DFT results

rhombohedral Bi(01-12) deposited on monoclinic Mg3P2O8(011) was studied in r2SCAN+rVV10 with HSE06 band edges (remark: this method failed a lab check: a barrier's change between two metals on one substrate), where its Φ_Bn equals 2.35 eV and its Φ_Bp equals 4.90 eV.